Relaxed structures from a DFT study of these cases:
- an O vacancy with added F near the interface of amorphous ZrO2 on amorphous SiO2
- an O vacancy near the interface of amorphous ZrO2 on amorphous SiO2

They can include metastable forms and reference structures, such as a clean host or a free molecule. Learned potentials proposed many of the starting structures, and made any amorphous part.

A periodic cell (FO150Si35Zr40, charge +1), relaxed in r2SCAN:
226
Lattice="11 0 0 0 11 0 0 0 24.5741" pbc="T T T"
O 7.03 3.695 0.079
Zr 8.052 7.357 0.131
Si 7.991 2.381 0.223
Zr 3.285 10.787 0.23
O 1.224 3.275 0.548
O 0.748 8.71 0.506
O 7.025 1.262 0.944
Zr 4.324 7.6 0.912
O 9.311 2.808 1.089
Zr 10.62 4.649 1.189
O 6.249 7.992 1.23
O 1.587 0.311 1.25
Zr 10.782 10.369 1.323
O 9.036 8.725 1.413
O 8.72 5.846 1.484
Zr 7.256 10.092 1.51
O 3.961 0.89 1.881
O 3.355 9.255 1.936
O 9.03 0.153 2.028
Zr 2.227 2.148 2.114
O 0.63 5.93 2.323
O 4.164 3.37 2.522
O 3.446 6.698 2.501
Zr 5.664 1.965 2.738
O 0.208 1.547 2.985
O 7.386 3.033 2.997
O 0.213 9.161 2.998
O 5.824 10.798 2.962
Zr 9.266 1.923 3.162
Zr 7.87 5.015 3.206
O 9.82 4.163 3.255
Zr 1.678 7.693 3.265
O 7.524 9.124 3.331
O 1.618 3.579 3.453
Zr 9.349 8.299 3.457
Zr 3.717 10.469 3.551
Zr 3.945 5.055 3.715
O 5.941 5.488 3.677
O 2.569 1.053 3.978
O 8.19 0.614 4.417
Zr 0.363 5.056 4.405
O 8.345 6.657 4.365
O 10.93 7.167 4.498
O 2.733 8.802 4.571
O 5.384 1.713 4.684
O 2.196 6.026 4.66
Zr 6.699 10.109 4.911
Zr 1.137 2.038 5.061
O 9.993 2.376 5.252
O 4.698 10.204 5.282
O 3.859 3.874 5.392
O 9.237 9.114 5.37
O 7.615 4.412 5.506
O 6.169 8.178 5.533
O 0.287 0.19 5.676
O 4.476 6.293 5.669
Zr 6.535 6.208 5.769
O 1.252 3.919 5.9
Zr 9.216 0.382 6.149
O 10.166 5.346 6.126
Zr 4.153 8.392 6.242
Zr 9.835 7.358 6.342
Zr 4.469 2.191 6.419
O 2.418 1.62 6.71
Zr 9.048 3.66 6.667
Zr 2.775 5.183 6.683
O 7.31 10.667 6.781
O 8.046 6.785 7.154
O 0.503 8.098 7.224
Zr 0.916 10.148 7.228
O 8.405 1.849 7.273
O 2.837 9.713 7.429
O 4.891 0.561 7.642
O 3.212 7.029 7.605
O 5.938 2.886 7.692
O 9.887 10.352 7.836
O 3.436 3.692 8.028
O 5.119 8.77 8.009
O 1.263 5.53 8.113
O 0.044 3.036 8.156
O 5.833 5.765 8.201
Zr 6.785 0.981 8.341
Zr 1.861 2.261 8.641
O 8.809 4.243 8.623
O 1.02 0.407 8.803
Zr 1.675 7.43 8.912
Zr 7.8 6.059 9.083
Zr 4.001 10.377 9.088
O 9.823 6.544 9.326
Zr 5.122 4.006 9.365
Zr 10.85 4.648 9.359
Zr 4.898 7.383 9.441
O 3.404 1.343 9.663
O 6.067 10.475 9.742
O 8.45 1.108 9.773
O 3.184 8.528 9.789
O 0.431 8.938 9.773
Zr 10.162 10.78 9.832
O 6.936 7.635 9.927
O 3.772 5.803 10.062
O 6.002 2.224 10.189
O 6.879 4.651 10.333
O 1.415 3.56 10.444
O 1.07 6.259 10.61
Zr 8.005 2.923 10.694
O 9.075 9.291 10.808
Zr 10.413 7.658 11.04
O 9.857 3.77 11.05
Zr 7.056 9.389 11.128
O 10.897 0.95 11.217
O 4.027 3.674 11.192
O 3.871 10.604 11.45
O 5.107 8.339 11.454
Zr 4.227 1.691 11.58
Zr 2.615 5.095 11.611
O 8.902 6.627 11.99
Zr 0.255 2.647 12.063
Si 4.166 9.309 12.366
O 7.349 10.89 12.362
O 2.388 1.926 12.543
O 7.944 2.428 12.589
O 0.382 7.728 12.746
O 5.494 1.622 13.09
O 7.242 8.211 13.145
Si 7.054 1.217 13.217
O 1.016 4.375 13.209
O 3.489 5.928 13.219
O 2.898 8.703 13.171
Si 8.353 7.031 13.426
O 5.184 9.745 13.596
Si 1.846 1.448 14.017
O 0.311 1.911 13.958
O 7.661 5.815 14.245
O 1.989 10.879 14.195
Si 0.044 7.564 14.299
Si 6.16 8.685 14.311
O 9.43 7.729 14.429
O 9.649 4.173 14.518
Si 2.271 9.353 14.528
Si 0.251 4.579 14.649
Si 4.338 6.057 14.575
O 5.378 7.321 14.627
O 7.473 0.957 14.765
O 5.078 4.618 14.802
O 0.423 6.151 14.962
O 2.76 2.182 15.118
O 0.904 8.688 15.067
Si 8.356 4.786 15.275
O 7.051 9.404 15.463
O 3.335 9.265 15.743
Si 7.662 10.865 15.912
O 7.235 3.818 15.954
O 3.526 6.298 15.983
O 0.676 3.885 16.059
Si 5.605 3.89 16.149
O 4.963 2.426 16.44
O 9.217 10.895 16.426
O 8.992 5.631 16.536
Si 3.413 1.986 16.574
O 3.156 0.498 17.112
O 0.315 1.419 17.088
O 6.852 0.285 17.245
Si 3.378 9.916 17.212
Si 0.925 2.927 17.312
O 5.077 4.759 17.433
Si 4.293 6.193 17.412
Si 10.021 0.598 17.635
O 2.515 2.897 17.591
O 5.522 7.235 17.629
O 4.823 9.732 17.839
Si 9.025 5.921 18.075
O 2.388 9.115 18.208
Si 6.181 10.352 18.359
O 9.167 1.753 18.476
O 3.231 6.552 18.577
O 0.174 3.468 18.694
O 10.381 6.458 18.679
O 7.791 6.6 18.731
O 7.072 9.046 18.737
O 8.829 4.321 18.842
O 10.365 10.521 18.788
Si 6.503 7.54 18.867
F 7.445 3.999 19.009
Si 9.799 2.947 19.329
Si 2.667 7.92 19.273
O 5.952 0.223 19.681
O 1.292 7.569 19.978
Si 10.761 7.189 20.104
O 5.898 7.158 20.31
Si 9.878 10.149 20.299
O 3.674 8.441 20.443
O 9.905 8.534 20.381
O 8.388 10.677 20.623
Si 6.989 0.44 20.888
O 9.641 2.902 20.913
O 7.222 2.025 20.996
O 10.502 6.115 21.286
Si 4.712 7.569 21.341
O 10.87 10.899 21.337
Si 8.304 2.821 21.879
O 3.915 6.276 21.891
O 7.746 4.295 22.188
O 6.281 10.931 22.232
O 5.398 8.461 22.519
Si 0.395 0.33 22.81
O 0.954 1.871 22.78
O 1.025 7.505 22.784
O 2.558 4.112 22.942
O 5.165 4.218 22.883
Si 10.664 6.569 22.854
Si 3.836 5.14 23.069
O 1.682 10.277 23.111
O 8.522 2.037 23.276
O 9.406 7.451 23.283
Si 6.12 9.715 23.258
Si 6.652 4.623 23.364
Si 1.958 2.795 23.694
Si 1.571 8.684 23.719
O 6.757 6.158 23.755
O 10.77 5.345 23.907
O 10.388 0.032 24.005
O 7.515 9.36 23.992
O 3.159 8.636 24.052
O 3.11 1.783 24.224
O 3.876 5.922 24.475
O 5.259 10.23 24.547

A periodic cell (FO150Si35Zr40, charge +1), relaxed in r2SCAN:
226
Lattice="11 0 0 0 11 0 0 0 24.5741" pbc="T T T"
O 6.968 3.66 0.147
Zr 7.972 7.322 0.117
Si 7.952 2.351 0.209
Zr 3.171 10.707 0.235
O 0.65 8.614 0.435
O 1.139 3.238 0.557
O 6.998 1.207 0.935
Zr 4.285 7.567 0.891
O 9.273 2.779 1.087
Zr 10.575 4.663 1.126
Zr 10.705 10.257 1.246
O 1.49 0.246 1.295
O 6.201 7.979 1.306
O 8.683 5.793 1.44
O 8.967 8.684 1.416
Zr 7.212 10.044 1.513
O 3.905 0.822 1.872
O 3.245 9.188 1.947
O 9.027 0.121 2.036
Zr 2.189 2.109 2.099
O 0.604 5.909 2.307
O 4.162 3.318 2.486
O 3.443 6.666 2.507
Zr 5.647 1.923 2.706
O 7.368 2.987 3.005
O 0.191 9.104 2.967
O 5.785 10.768 2.955
O 0.225 1.622 3.058
Zr 9.269 1.91 3.142
O 9.804 4.154 3.241
Zr 7.843 4.973 3.154
Zr 1.684 7.674 3.254
O 7.529 9.16 3.375
O 1.707 3.604 3.463
Zr 9.331 8.29 3.479
Zr 3.675 10.436 3.548
Zr 3.903 4.993 3.675
O 5.918 5.431 3.67
O 2.572 1.04 3.996
O 8.296 6.634 4.309
O 8.205 0.62 4.431
Zr 0.357 5.036 4.381
O 10.915 7.136 4.506
O 2.721 8.777 4.592
O 5.409 1.69 4.682
O 2.191 6.015 4.659
Zr 6.674 10.162 4.925
Zr 1.152 2.051 5.075
O 9.994 2.409 5.294
O 4.666 10.217 5.29
O 3.89 3.89 5.408
O 9.279 9.092 5.403
O 7.607 4.402 5.531
O 6.183 8.215 5.559
O 0.305 0.21 5.72
Zr 6.546 6.229 5.704
O 4.49 6.321 5.671
O 1.267 3.927 5.909
O 10.182 5.331 6.138
Zr 9.229 0.408 6.159
Zr 4.169 8.406 6.254
Zr 4.497 2.199 6.405
Zr 9.889 7.353 6.364
O 2.455 1.657 6.738
Zr 9.04 3.688 6.677
Zr 2.788 5.213 6.665
O 7.322 10.7 6.791
O 8.078 6.752 7.138
O 0.538 8.114 7.237
O 8.422 1.876 7.292
Zr 0.911 10.165 7.284
O 2.837 9.722 7.488
O 3.25 7.048 7.618
O 4.925 0.585 7.661
O 5.956 2.915 7.697
O 9.889 10.423 7.88
O 3.461 3.745 8.048
O 5.145 8.821 8.031
O 1.29 5.574 8.128
O 0.082 3.096 8.233
O 5.879 5.827 8.244
Zr 6.809 1.019 8.355
Zr 1.905 2.314 8.666
O 1.046 0.473 8.824
O 8.792 4.204 8.757
Zr 1.744 7.477 8.927
Zr 7.839 6.154 9.097
Zr 4.033 10.401 9.104
Zr 5.151 4.075 9.345
O 9.872 6.59 9.292
Zr 10.93 4.717 9.408
Zr 4.977 7.445 9.475
O 3.444 1.355 9.685
O 0.481 9.025 9.727
O 8.518 1.257 9.773
O 3.25 8.56 9.843
O 6.134 10.535 9.787
O 7.035 7.764 9.918
Zr 10.208 10.915 9.856
O 3.851 5.862 10.065
O 6.101 2.318 10.208
O 6.903 4.763 10.383
Zr 8.097 3.106 10.537
O 1.461 3.652 10.485
O 1.123 6.34 10.633
O 9.123 9.428 10.841
Zr 10.463 7.762 11.003
O 4.078 3.691 11.136
O 10.943 1.132 11.201
O 9.864 3.856 11.164
Zr 7.114 9.497 11.207
O 5.212 8.367 11.483
O 3.981 10.624 11.51
Zr 4.285 1.723 11.58
Zr 2.753 5.134 11.649
O 8.931 6.773 11.925
Zr 0.327 2.773 12.151
O 7.461 0.177 12.302
Si 4.253 9.31 12.41
O 2.476 1.998 12.54
O 0.384 7.896 12.714
O 5.515 1.75 13.126
O 1.377 4.432 13.238
O 3.824 5.758 13.225
O 7.321 8.285 13.231
O 2.989 8.654 13.188
O 8.062 2.573 13.262
Si 6.997 1.227 13.421
Si 8.426 7.075 13.405
O 5.283 9.71 13.65
O 0.391 1.872 13.936
Si 1.945 1.474 14.006
O 10.023 4.476 14.091
O 7.758 5.78 14.098
O 2.266 10.923 14.093
Si 0.12 7.696 14.281
Si 6.2 8.615 14.424
O 9.509 7.672 14.463
Si 2.359 9.392 14.513
O 7.817 3.199 14.603
Si 0.549 4.774 14.615
Si 4.479 5.924 14.682
O 5.464 7.23 14.723
O 7.175 0.693 14.904
Si 8.615 4.646 14.873
O 0.724 6.342 14.906
O 0.897 8.907 14.997
O 2.734 2.252 15.162
O 5.25 4.556 15.182
O 7.03 9.232 15.664
O 3.352 9.21 15.77
O 3.405 6.186 15.89
O 0.684 4.006 16.026
Si 7.584 10.72 16.093
O 8.897 5.092 16.41
O 9.152 10.889 16.446
Si 5.328 3.795 16.623
Si 3.15 1.922 16.688
O 4.711 2.31 16.752
O 2.749 0.414 17.04
O 0.1 1.548 17.001
F 6.845 3.586 16.969
Si 3.209 9.891 17.232
Si 0.715 3.03 17.323
O 6.846 0.168 17.442
Si 3.872 6.152 17.447
Si 9.878 0.699 17.66
O 2.283 2.863 17.676
O 4.61 4.734 17.724
O 4.952 7.325 17.729
O 4.618 9.943 17.923
Si 8.667 5.615 17.959
O 7.314 6.459 18.042
O 2.217 9.05 18.168
O 8.992 1.823 18.451
O 2.665 6.428 18.468
Si 6.029 10.303 18.509
O 10.933 3.582 18.631
O 9.872 6.539 18.55
Si 6.218 7.392 18.735
O 6.785 8.905 18.82
O 10.261 10.615 18.802
O 8.479 4.361 18.951
Si 2.343 7.835 19.23
Si 9.485 3.148 19.252
O 5.803 0.18 19.824
O 0.909 7.651 19.871
Si 10.379 7.199 19.951
O 5.766 6.933 20.231
O 9.579 8.569 20.315
Si 9.729 10.18 20.276
O 3.465 8.207 20.359
O 8.281 10.791 20.643
O 9.503 2.917 20.867
Si 6.874 0.505 20.968
O 7.043 2.097 21.062
O 10.262 6.143 21.191
Si 4.602 7.448 21.251
O 10.789 10.798 21.34
Si 8.216 2.872 21.858
O 3.845 6.197 21.933
O 7.667 4.334 22.269
O 5.309 8.458 22.346
O 6.229 10.969 22.341
Si 10.549 6.54 22.748
O 0.926 7.462 22.685
Si 0.312 0.275 22.781
O 0.882 1.812 22.779
O 2.479 4.05 22.965
O 5.08 4.147 22.973
Si 3.754 5.077 23.112
O 1.607 10.227 23.115
Si 6.01 9.651 23.215
O 8.465 2.06 23.257
O 9.316 7.414 23.281
Si 6.559 4.591 23.435
Si 1.865 2.74 23.702
Si 1.489 8.602 23.654
O 10.704 5.324 23.829
O 6.594 6.131 23.86
O 3.066 8.553 24.033
O 7.395 9.277 23.98
O 10.301 10.991 23.981
O 2.999 1.73 24.285
O 3.769 5.872 24.516
O 5.124 10.081 24.53

A periodic cell (FO150Si35Zr40, charge +2, net moment 1 μB), relaxed in r2SCAN:
226
Lattice="11 0 0 0 11 0 0 0 24.5741" pbc="T T T"
O 7.013 3.689 0.083
Zr 8.028 7.361 0.11
Si 7.976 2.375 0.211
Zr 3.265 10.781 0.226
O 0.731 8.698 0.504
O 1.205 3.277 0.592
O 7.015 1.257 0.943
Zr 4.305 7.59 0.913
O 9.294 2.805 1.087
Zr 10.572 4.652 1.162
O 6.226 7.996 1.233
O 1.571 0.301 1.264
Zr 10.764 10.351 1.313
O 9.019 8.719 1.409
O 8.706 5.842 1.477
Zr 7.239 10.089 1.501
O 3.935 0.885 1.897
O 3.337 9.243 1.944
O 9.017 0.144 2.034
Zr 2.204 2.124 2.133
O 0.617 5.88 2.349
O 4.112 3.367 2.54
O 3.42 6.688 2.518
Zr 5.639 1.968 2.725
O 0.195 1.536 2.994
O 7.366 3.023 2.998
O 0.202 9.148 3
O 5.814 10.805 2.966
Zr 9.245 1.911 3.157
Zr 7.847 5.005 3.193
O 9.795 4.146 3.254
Zr 1.671 7.695 3.288
O 7.508 9.122 3.328
Zr 9.328 8.293 3.447
Zr 3.718 10.45 3.548
O 1.604 3.526 3.612
Zr 3.934 5.059 3.725
O 5.923 5.483 3.685
O 2.533 0.999 3.98
O 8.183 0.61 4.427
Zr 0.322 5.055 4.38
O 8.333 6.647 4.351
O 10.919 7.163 4.494
O 2.743 8.783 4.586
O 5.357 1.734 4.674
O 2.176 5.994 4.699
Zr 6.696 10.113 4.907
Zr 1.103 1.929 5.077
O 9.998 2.355 5.256
O 4.694 10.219 5.295
O 3.84 3.896 5.423
O 9.215 9.098 5.374
O 7.611 4.413 5.497
O 6.176 8.189 5.552
O 0.271 0.119 5.693
O 4.476 6.324 5.673
Zr 6.547 6.214 5.769
O 1.268 3.884 5.951
O 10.189 5.325 6.109
Zr 9.2 0.355 6.166
Zr 9.852 7.364 6.338
Zr 4.173 8.424 6.264
Zr 4.475 2.194 6.423
O 2.425 1.604 6.708
Zr 9.04 3.649 6.66
Zr 2.848 5.247 6.719
O 7.294 10.678 6.783
O 8.069 6.769 7.143
O 0.518 8.098 7.219
O 8.429 1.841 7.293
Zr 0.892 10.146 7.301
O 2.817 9.713 7.492
O 4.891 0.577 7.661
O 5.952 2.894 7.69
O 3.277 7.05 7.655
O 0.114 3.157 7.931
O 9.852 10.323 7.857
O 3.452 3.704 8.035
O 5.137 8.799 8.03
O 1.291 5.575 8.078
O 5.85 5.771 8.191
Zr 6.788 0.994 8.352
Zr 1.899 2.274 8.645
O 8.847 4.251 8.612
O 0.918 0.507 8.805
Zr 1.7 7.465 8.921
Zr 7.816 6.069 9.08
Zr 4.04 10.371 9.121
Zr 10.866 4.688 9.321
O 9.846 6.56 9.305
Zr 5.136 4.015 9.376
Zr 4.917 7.384 9.448
O 3.386 1.333 9.664
O 0.451 8.969 9.749
O 8.457 1.138 9.784
O 3.207 8.529 9.825
O 6.099 10.491 9.755
O 6.959 7.647 9.913
Zr 10.125 10.807 9.86
O 3.802 5.8 10.072
O 6 2.237 10.196
O 6.896 4.663 10.329
O 1.397 3.546 10.377
O 1.081 6.255 10.58
Zr 8.01 2.941 10.72
O 9.086 9.29 10.822
O 9.877 3.771 11.007
Zr 10.427 7.672 11.034
O 4.013 3.67 11.188
Zr 7.067 9.389 11.155
O 10.872 0.93 11.273
O 3.904 10.608 11.448
O 5.131 8.339 11.452
Zr 4.235 1.694 11.596
Zr 2.627 5.104 11.626
O 8.914 6.632 11.958
Zr 0.261 2.649 12.056
Si 4.188 9.308 12.367
O 7.377 10.909 12.356
O 2.384 1.93 12.529
O 7.952 2.448 12.608
O 0.41 7.704 12.725
O 5.507 1.626 13.09
O 7.261 8.209 13.141
Si 7.069 1.223 13.231
O 1.033 4.384 13.183
O 3.508 5.938 13.209
O 2.913 8.71 13.16
Si 8.369 7.019 13.405
O 5.215 9.743 13.587
Si 1.848 1.454 14.013
O 0.32 1.943 13.956
O 7.673 5.802 14.213
O 1.969 10.881 14.162
Si 0.067 7.551 14.284
Si 6.184 8.682 14.317
O 9.453 7.711 14.4
O 9.666 4.181 14.497
Si 2.274 9.362 14.514
Si 0.27 4.572 14.638
Si 4.354 6.059 14.576
O 5.397 7.32 14.625
O 7.482 0.953 14.773
O 5.085 4.616 14.791
O 0.455 6.143 14.948
O 0.913 8.685 15.045
O 2.78 2.171 15.104
Si 8.368 4.785 15.258
O 7.079 9.4 15.462
O 3.342 9.285 15.721
O 7.246 3.818 15.935
Si 7.69 10.861 15.92
O 0.69 3.878 16.047
O 3.534 6.3 15.975
Si 5.616 3.886 16.139
O 4.978 2.421 16.427
O 9.248 10.896 16.415
O 8.996 5.641 16.515
Si 3.426 1.984 16.569
O 3.157 0.501 17.112
O 0.336 1.421 17.088
Si 3.389 9.92 17.199
O 6.893 0.274 17.261
Si 0.94 2.93 17.31
O 5.086 4.757 17.42
Si 4.287 6.183 17.413
Si 10.041 0.599 17.634
O 2.532 2.908 17.577
O 5.501 7.236 17.651
O 4.844 9.74 17.799
Si 9.021 5.925 18.058
O 2.408 9.102 18.188
Si 6.191 10.345 18.361
O 9.185 1.753 18.471
O 3.21 6.527 18.57
O 0.186 3.475 18.689
O 10.371 6.475 18.664
O 7.778 6.584 18.717
O 8.838 4.318 18.815
O 7.064 9.033 18.761
O 10.373 10.521 18.79
Si 6.496 7.526 18.882
F 7.457 3.99 18.991
Si 9.808 2.954 19.32
Si 2.666 7.908 19.258
O 5.943 0.219 19.678
O 1.285 7.582 19.967
Si 10.755 7.199 20.089
O 5.903 7.135 20.33
Si 9.874 10.155 20.298
O 3.679 8.423 20.426
O 9.899 8.54 20.387
O 8.385 10.688 20.62
Si 6.981 0.443 20.881
O 9.632 2.915 20.905
O 7.21 2.029 20.991
O 10.496 6.12 21.269
Si 4.705 7.558 21.341
O 10.863 10.908 21.343
Si 8.294 2.826 21.867
O 3.899 6.276 21.907
O 7.731 4.296 22.191
O 6.276 10.934 22.229
O 5.378 8.462 22.523
Si 0.379 0.334 22.816
O 0.933 1.877 22.814
Si 10.654 6.569 22.834
O 1.013 7.507 22.777
O 5.144 4.21 22.892
O 2.534 4.114 22.972
Si 3.819 5.136 23.079
O 1.67 10.282 23.127
Si 6.099 9.72 23.25
O 8.514 2.04 23.268
O 9.393 7.441 23.28
Si 6.632 4.615 23.363
Si 1.936 2.801 23.725
Si 1.556 8.68 23.717
O 6.734 6.15 23.764
O 10.761 5.342 23.893
O 10.37 0.025 24.01
O 7.492 9.358 23.994
O 3.143 8.634 24.059
O 3.086 1.79 24.265
O 3.863 5.914 24.49
O 5.241 10.242 24.544

A periodic cell (FO150Si35Zr40, charge +3), relaxed in r2SCAN:
226
Lattice="11 0 0 0 11 0 0 0 24.5741" pbc="T T T"
O 6.942 3.483 0.102
Zr 8.074 7.345 0.096
Si 8.066 2.304 0.25
Zr 3.264 10.675 0.238
O 1.244 3.304 0.513
O 0.866 8.547 0.485
Zr 4.322 7.506 0.852
O 7.33 1.091 1.097
O 9.317 2.886 1.127
Zr 10.609 4.642 1.162
Zr 10.783 10.206 1.186
O 1.572 0.253 1.32
O 6.231 8.001 1.265
O 8.98 8.869 1.398
O 8.759 5.93 1.523
Zr 7.069 9.951 1.513
O 4.007 0.851 1.844
Zr 2.373 2.119 1.944
O 3.395 9.221 1.869
O 9.714 0.347 2.396
O 0.63 5.856 2.356
O 3.467 6.644 2.448
O 4.095 3.355 2.605
Zr 5.653 1.938 2.832
O 0.412 2.153 2.928
O 0.245 9.043 2.917
O 7.329 3.1 3.003
O 5.744 10.763 2.996
Zr 9.152 2.03 3.239
Zr 7.878 5.114 3.244
Zr 1.672 7.602 3.203
O 9.753 4.209 3.326
O 1.223 3.313 3.378
O 7.541 9.2 3.352
Zr 9.372 8.37 3.491
Zr 3.635 10.425 3.547
O 5.98 5.594 3.724
Zr 4.045 5.125 3.78
O 2.531 1.069 3.924
O 8.058 0.702 4.42
O 8.393 6.722 4.405
Zr 0.255 5.103 4.476
O 10.948 7.181 4.534
O 2.739 8.728 4.506
O 2.189 5.919 4.572
O 5.383 1.722 4.731
Zr 6.615 10.133 4.944
Zr 1.193 1.973 5.191
O 10.011 2.332 5.233
O 4.609 10.225 5.287
O 3.799 3.83 5.36
O 9.271 9.177 5.366
O 6.112 8.184 5.518
O 7.628 4.465 5.552
O 0.299 0.163 5.708
O 4.456 6.25 5.685
O 1.232 3.927 5.842
Zr 6.535 6.227 5.894
Zr 9.193 0.358 6.12
O 10.139 5.379 6.19
Zr 4.106 8.398 6.254
Zr 9.818 7.394 6.374
Zr 4.471 2.225 6.49
Zr 9.051 3.635 6.722
Zr 2.758 5.164 6.695
O 2.422 1.625 6.768
O 7.284 10.663 6.775
O 8.036 6.888 7.2
O 0.497 8.088 7.229
O 8.397 1.832 7.257
Zr 0.87 10.131 7.318
O 2.807 9.733 7.437
O 4.891 0.572 7.649
O 3.169 7.032 7.571
O 5.953 2.907 7.709
O 9.83 10.38 7.844
O 3.443 3.69 8.018
O 5.096 8.767 8.001
O 0.024 3.065 8.106
O 1.267 5.508 8.115
O 5.863 5.792 8.161
Zr 6.782 0.988 8.366
O 8.781 4.258 8.63
Zr 1.831 2.274 8.728
O 0.961 0.452 8.838
Zr 1.67 7.418 8.924
Zr 7.811 6.1 9.126
Zr 4.005 10.376 9.104
O 9.836 6.559 9.307
Zr 5.117 4.027 9.393
Zr 10.829 4.657 9.364
Zr 4.894 7.393 9.459
O 3.392 1.338 9.662
O 0.425 8.961 9.721
O 6.063 10.482 9.742
O 8.435 1.155 9.777
O 3.176 8.524 9.781
O 6.925 7.664 9.93
Zr 10.107 10.825 9.859
O 3.777 5.799 10.037
O 5.987 2.246 10.194
O 6.854 4.693 10.347
O 1.383 3.551 10.435
O 1.065 6.261 10.613
Zr 7.975 2.959 10.726
O 9.063 9.309 10.81
O 9.837 3.789 11.047
Zr 10.419 7.695 11.039
O 10.862 0.968 11.243
O 3.999 3.673 11.183
Zr 7.042 9.403 11.166
O 5.092 8.341 11.447
O 3.863 10.601 11.443
Zr 4.196 1.69 11.605
Zr 2.602 5.1 11.632
O 8.903 6.65 11.95
Zr 0.215 2.66 12.107
O 7.361 10.941 12.33
Si 4.162 9.312 12.374
O 2.357 1.93 12.54
O 7.922 2.474 12.614
O 0.384 7.777 12.733
O 5.478 1.632 13.087
O 7.252 8.223 13.133
Si 7.043 1.241 13.223
O 1.042 4.383 13.197
O 3.498 5.946 13.189
O 2.91 8.706 13.196
Si 8.361 7.033 13.403
O 5.213 9.757 13.569
Si 1.839 1.454 14.031
O 0.3 1.914 13.978
O 7.67 5.809 14.203
O 2.002 10.887 14.193
Si 0.052 7.59 14.291
Si 6.171 8.691 14.309
O 9.436 7.729 14.406
O 9.669 4.185 14.457
Si 0.264 4.6 14.641
Si 4.343 6.065 14.555
O 5.384 7.327 14.6
Si 2.283 9.366 14.553
O 7.465 0.96 14.755
O 5.075 4.623 14.769
O 0.446 6.171 14.929
O 2.757 2.203 15.112
O 0.909 8.704 15.073
Si 8.364 4.77 15.228
O 7.06 9.406 15.457
O 3.353 9.286 15.763
O 7.237 3.807 15.9
Si 7.657 10.875 15.908
O 3.519 6.308 15.951
O 0.669 3.907 16.051
Si 5.61 3.902 16.121
O 4.958 2.449 16.431
O 9.207 10.922 16.42
O 9.01 5.59 16.497
Si 3.409 2.009 16.574
O 3.144 0.521 17.11
O 0.308 1.446 17.084
O 6.823 0.302 17.219
Si 3.369 9.943 17.235
Si 0.921 2.952 17.31
O 5.106 4.799 17.397
Si 4.296 6.218 17.377
Si 10.021 0.614 17.629
O 2.511 2.926 17.584
O 5.502 7.29 17.575
O 4.793 9.772 17.914
Si 9.01 5.907 18.031
O 2.366 9.128 18.21
Si 6.181 10.386 18.36
O 9.174 1.752 18.505
O 10.364 6.445 18.64
O 3.237 6.564 18.55
O 7.771 6.611 18.646
O 0.167 3.495 18.689
O 7.075 9.075 18.722
Si 6.499 7.567 18.807
O 10.366 10.507 18.753
O 8.814 4.329 18.852
F 7.433 3.999 19.024
Si 9.802 2.965 19.334
Si 2.651 7.917 19.253
O 6.008 0.283 19.673
O 1.278 7.536 19.953
Si 10.745 7.168 20.059
O 5.896 7.166 20.251
Si 9.898 10.127 20.26
O 3.643 8.423 20.45
O 9.892 8.512 20.356
O 8.436 10.694 20.646
Si 7.032 0.454 20.888
O 9.671 2.922 20.927
O 7.256 2.034 21.075
O 10.469 6.091 21.247
Si 4.713 7.541 21.288
O 10.945 10.838 21.284
O 3.945 6.228 21.841
Si 8.368 2.815 21.925
O 6.298 10.901 22.207
O 7.808 4.276 22.312
O 5.412 8.402 22.496
O 1.05 7.436 22.719
Si 0.422 0.267 22.758
O 0.983 1.806 22.774
Si 10.673 6.524 22.805
O 2.58 4.044 22.866
O 5.187 4.177 22.871
Si 3.847 5.087 23.001
O 1.706 10.215 23.132
Si 6.115 9.678 23.205
O 8.626 2.005 23.313
O 9.441 7.43 23.288
Si 6.65 4.523 23.441
Si 1.952 2.778 23.663
Si 1.628 8.583 23.66
O 10.762 5.315 23.884
O 6.755 6.04 23.943
O 10.383 10.946 23.927
O 3.219 8.569 23.985
O 7.483 9.292 23.973
O 3.064 1.78 24.333
O 3.84 5.854 24.422
O 5.266 10.228 24.512
